Computed values

| Formula | Space group | Method | Remark | Result |
|---|---|---|---|---|
| Pnma Ca2SiO4(100) on P4mm BaTiO3(110) | - | r2SCAN+rVV10 with HSE06 band edges | - | Ev(Ca2SiO4) - Ev(BaTiO3) 0.0854 eV; Ec(Ca2SiO4) - Ec(BaTiO3) 2.73 eV |
| Si0.5Ge0.46875Sn0.03125/SiGe (Ge fraction 0.75) heterojunction (substrate: Si0.25Ge0.75(110)) | - | HSE06 with spin–orbit coupling | - | Ec(Si0.25Ge0.75) - Ec(Si0.5Ge0.46875Sn0.03125) 0.140 eV; Ev(Si0.5Ge0.46875Sn0.03125) - Ev(Si0.25Ge0.75) -0.140 eV; calculated energy gap of Si0.5Ge0.46875Sn0.03125 0.943 eV; calculated energy gap of Si0.25Ge0.75 0.943 eV |
| CdS (110) (F-43m)/ZnGeAs2 (110) (I-42d) heterojunction | - | r2SCAN+rVV10 with HSE06 band edges | - | Ev(CdS) - Ev(ZnGeAs2) -1.48 eV; Ec(CdS) - Ec(ZnGeAs2) -0.393 eV |
| WTe2 (001) (Pmn2_1)/HfZrO4 (110) (P-1) [baddeleyite (110)] | - | r2SCAN+rVV10 | this method failed a lab check: work of separation | work of separation per unit area 0.416 J/m2 |
| Al (100) (Fm-3m)/Rb2HgO2 (001) (I4/mmm), lattice match 2 | - | r2SCAN+rVV10 | this method failed a lab check: work of separation | work of separation per unit area 0.246 J/m2 |
| LaNbO4 (110) (C2/c)/BAs (110) (F-43m) heterojunction | - | r2SCAN+rVV10 with HSE06 band edges | - | Ev(LaNbO4) - Ev(BAs) -0.941 eV; Ec(LaNbO4) - Ec(BAs) 2.57 eV |
| Sr3V2O8 (0001) (R-3m)/BaSnO3 (100) (Pm-3m) | - | r2SCAN+rVV10 | - | work of separation per unit area 1.34 J/m2; shortest interfacial contact distance 2.07 Å; interfacial dipole -2.27 eV |
| Sr3Al2Sn2 | Immm | DFT-r2SCAN | - | net spin moment 0.0 μ_B/atom |
| monolayer PdS2 on VSe2 | - | r2SCAN+rVV10 with HSE06 band edges | this method failed a lab check: a barrier's change between two contacts, against spectra | Schottky barrier Φn 1.15 eV; Schottky barrier Φp 1.09 eV |
| Ta2Ni (110) (I4/mcm)/HfO2 (001) (P4_2/nmc) | - | r2SCAN+rVV10 | this method failed a lab check: work of separation | work of separation per unit area 2.99 J/m2 |
| LuNiSb (110) (F-43m)/BP (110) (F-43m) heterojunction | - | r2SCAN+rVV10 with HSE06 band edges | - | Ev(LuNiSb) - Ev(BP) 0.608 eV; Ec(LuNiSb) - Ec(BP) -0.998 eV |
| K2PdCl4 (100) (P4/mmm)/SrF2 (111) (Fm-3m) | - | r2SCAN+rVV10 | - | work of separation per unit area 0.205 J/m2; shortest interfacial contact distance 2.71 Å; interfacial dipole -0.852 eV |
| Fm-3m PaN(110) on Pbcn Rh2O3(001) | - | r2SCAN+rVV10 | - | shortest interfacial contact distance 2.12 Å; interfacial dipole -2.94 eV |
| CdCN2 (01-12) (R-3m)/Bi2MoO6 (110) (Pca2_1) heterojunction | - | r2SCAN+rVV10 with HSE06 band edges | - | Ev(CdCN2) - Ev(Bi2MoO6) 1.11 eV; Ec(CdCN2) - Ec(Bi2MoO6) 1.66 eV |
| ZrAl3 (001) (I4/mmm)/Al (100) (Fm-3m) | - | r2SCAN+rVV10 | - | work of separation per unit area 3.23 J/m2; shortest interfacial contact distance 2.90 Å; work function difference (ZrAl3 minus Al) -0.0329 eV |
| Fe5Ni6Ge | Immm | DFT-r2SCAN | - | net spin moment 1.5 μ_B/atom |
| InOCl on ZrNI | - | r2SCAN+rVV10 | unreliable, as it has next to no gap | interface binding energy 10.8 meV/Å²; van der Waals gap 3.50 Å |
| Rb2PtC2 (10-10) (P-3m1)/ZrSe3 (001) (P2_1/m) heterojunction | - | r2SCAN+rVV10 with HSE06 band edges | - | Ev(Rb2PtC2) - Ev(ZrSe3) 0.411 eV; Ec(Rb2PtC2) - Ec(ZrSe3) 0.953 eV |
| vertical YOI/GeI2 heterostructure of monolayers | - | r2SCAN+rVV10 | - | interface binding energy 10.1 meV/Å²; van der Waals gap 3.81 Å; interfacial dipole -0.0159 eV |
| HfS3 (001) (P2_1/m)/KF (100) (Fm-3m) | - | r2SCAN+rVV10 | - | work of separation per unit area 0.231 J/m2; shortest interfacial contact distance 3.37 Å; interfacial dipole 0.151 eV |
| ZrSi (001) (Cmcm)/Ag (111) (Fm-3m) | - | r2SCAN+rVV10 | - | work of separation per unit area 2.16 J/m2; shortest interfacial contact distance 2.60 Å; work function difference (ZrSi minus Ag) -0.909 eV |
| Nb3B4 (011) (Immm)/Dy (0001) (P6_3/mmc) | - | r2SCAN+rVV10 | - | work of separation per unit area 4.53 J/m2; shortest interfacial contact distance 2.53 Å; work function difference (Nb3B4 minus Dy) 2.13 eV |
| C2/m CuAl(001) on P63/mmc SrAgP(10-10) | - | r2SCAN+rVV10 with HSE06 band edges | this method failed a lab check: a barrier's change between two metals on one substrate | Schottky barrier Φn 1.03 eV; Schottky barrier Φp -0.0870 eV |
| Rh(111) on NaCl(001) (rock salt structure) | - | r2SCAN+rVV10 | - | interlayer distance at the interface 2.76 Å |